Calculated properties

## •Ga≡N3 defect near the interface of SiO2 on polar-face GaN, 0.7 Å into the GaN from interface 1, the Ga face, (0001), of GaN against SiO2, total charge 0, reaction: among the atoms of Ga-H + HF, a step that breaks Ga-O and F-H and forms Ga-F and H-H
r2SCAN+rVV10 results
remark: one path at one site in one model; a more direct path may be much lower; the H2 is bound to the site; an end point may not be fully relaxed; the top is that of the reactants' approach, before the bond breaks; the climb out of an intermediate well exceeds this barrier; more than one step, with one saddle converged; not checked against measurements
forward activation energy: 0.29 eV

## α-cristobalite SiO2(101) with 4.9 single silanols per nm², reaction La-O-H* + GaMe3 → La-O-GaMe2* + CH4 (next cycle's ligand exchange; following O-H* + LaCp3 → O-La(C5H5)2* + CpH and then O-La(C5H5)2* + H2O → O-La(C5H5)(OH)* + CpH and then O-La(C5H5)(OH)* + H2O → O-La(OH)2* + CpH; the grafted La is bonded to two O and two OH of the surface), 1.63 nm² cell
transition-state theory on r2SCAN+rVV10 results
remark: this method missed its lab check on barriers; the starting surface has a lower form
log10 of the number of barrier crossings per second per free site from the gas at 1 Torr and 300 °C: 0.5
log10 of the number of barrier crossings per second per free site from the gas at 1 Torr and 400 °C: 0.5
log10 k for the surface reaction of the adsorbed reactant (k in s⁻¹, 100 °C): -4.5
log10 k for the surface reaction of the adsorbed reactant (k in s⁻¹, 200 °C): -0.8
log10 k for the surface reaction of the adsorbed reactant (k in s⁻¹, 300 °C): 1.6
log10 k for the surface reaction of the adsorbed reactant (k in s⁻¹, 400 °C): 3.2

## free-standing hexagonal BN monolayer with one B atom replaced by Mn
r2SCAN+rVV10 results
remark: the conduction band edge is a weakly bound state; such values missed their lab check
(+1/0) CTL below the CBM: 4.63 eV
(0/-1) CTL below the CBM: 2.02 eV

## reaction Co(EtCp)2(g) + 2 SiH3N(CH3)2(g) → CoSi2(s) + 2 cyclo[C(CCH2)CHCHCHCH](g) + 2 CH3NCH2(g) + 7 H2(g)
ωB97M-V with measured sublimation enthalpies and rev-vdW-DF2's formation energy of the solid results
remark: this method missed its lab check
heat of reaction at 298 K (ΔH): 6.37 eV

## MoF6-adsorbed hydroxylated bixbyite In2O3 (111) surface, 3.4 bridging OH groups/nm², non-dissociative adsorption, θ = 0.56 nm⁻²
r2SCAN+rVV10 results
remark: at best metastable, as a reacted form is lower in r2SCAN+rVV10; a bond of the surface opens
surface deformation energy: 2.19 eV
deformation energy of the adsorbate: 3.65 eV
ΔE_int of the deformed adsorbate and slab: -8.04 eV
nonlocal dispersion contribution to the adsorption energy: -0.44 eV

## silicon-rich hydrogenated amorphous silicon nitride (SiN:H) with 13% H (modelled as Si52N56H16), reaction Si-Si + H2 → Si-H + H-Si of one molecule with one Si-Si bond, at one 2.37 Å bond picked for a low product, with the attacked Si bonded to 3 N and 1 Si, and the leaving Si to 3 N and 1 Si at angles of 98°, 98° and 117° to the bond, with the molecule beside it, before it reacts
r2SCAN+rVV10 results
remark: the glass is a bond-switching model
r(Si_attacked···Si_leaving): 2.37 Å
Si–H distance (attacked atom to the molecule's attacking atom): 5.56 Å
H(attacking)–H(transferred) distance: 0.75 Å
distance between the leaving-group silicon and the transferring hydrogen: 3.69 Å

## a-In–Ga–Zn–O with cation ratio In:Ga:Zn = 5:1:6, O atom (bonded to 2 In, 1 Ga and 1 Zn; to 3 In and 1 Zn without the defect; 3.62 Å from the defect) at interstitial H (charge +1; as a hydroxyl; nearest metals Ga at 2.4 Å, In at 2.6 Å, Zn at 2.9 Å, In at 3.1 Å and In at 3.2 Å)
r²SCAN results
remark: such values missed their lab check; a learned potential made the glass
C_Q(¹⁷O): 2.53 MHz
quadrupole asymmetry parameter η: 0.85

## amorphous In-Ga-Zn oxide (In:Ga:Zn = 2:1:3), In atom (neighbours O at 2.05, 2.17, 2.20, 2.22 and 2.26 Å; nearest metal Zn at 3.29 Å; 2.57 Å from the defect) at interstitial H (charge +1; as a hydroxyl; nearest metals In at 2.5 Å, In at 2.6 Å, Ga at 2.6 Å, Zn at 2.7 Å and In at 2.7 Å)
r²SCAN results
remark: such values missed their lab check, which had only other elements; a learned potential made the glass
QCC C_Q for In-115: -256 MHz
quadrupole asymmetry parameter η: 0.86

## Sc substituting for one Pt atom at a depth of 4.0 Å in Si-terminated PtSi(011), lattice constants ordered b < a < c
rev-vdW-DF2 results
Sc height above the topmost atoms of the clean surface: -3.53 Å
deviation of the scandium atom from the regular lattice position: 0.50 Å
distance between Sc and the closest Si atom: 2.59 Å
distance between Sc and the closest Pt atom: 2.76 Å
net charge on scandium (Bader partitioning): 1.39 e
max. host atom displacement: 0.37 Å

## pristine tantalum (110) substrate, surface Ta atom (bonded to 10 Ta, and to Ti of the adsorbate; 0.3 Å below the adsorbate-free surface's top heavy atom) beside the adsorbed product of the step TiCl3* → TiCl2* + Cl* (earlier: TiCl4 dissociates at its bond to Cl), 0.81 nm⁻² coverage
r2SCAN ΔSCF on r2SCAN+rVV10 geometries results
remark: its lab check passed, but had no case like this; may be in another magnetic state; the product may have lower forms
Ta 4f7/2 core-level binding energy relative to EF (calibrated against one experimental peak): 21.33 eV
ΔEB(Ta 4f7/2) relative to the substrate line: -0.24 eV
initial-state contribution to the substrate-referenced tantalum 4f7/2 binding-energy shift: -0.25 eV
relaxation contribution to the Ta 4f7/2 chemical shift with respect to the substrate peak: 0.01 eV

## free-standing (100) slab of tetragonal (P42/nmc) Hf0.5Zr0.5O2 with 8 cation layers, orientation given in the axes of a 3.6 × 3.6 × 5.2 Å cell, Hf planes alternating with Zr planes, 3 NH3 per surface, in-plane cell area 37 Å²
r2SCAN+rVV10 results
remark: not checked against measurements
average bond length of surface NH2 bonded to 1 metal atom: 2.16 Å
avg. NH2 Bader charge (at the surface, bound to 1 cation): -0.66 e
average Bader charge of surface NH3 not bonded to any cation: -0.01 e
average bond length of surface NH3 bonded to 1 metal atom: 2.31 Å
avg. NH3 Bader charge (at the surface, bound to 1 cation): 0.05 e
⟨M–O⟩ bond length of 3-coordinated surface O atoms: 2.11 Å

## the reaction C2H2* → CHC* + H* on Rh(100)
RPBE//rev-vdW-DF2 results
barrier height from the adsorbed reactant to the transition state: 0.84 eV
apparent activation energy relative to the gas-phase reactant: -1.72 eV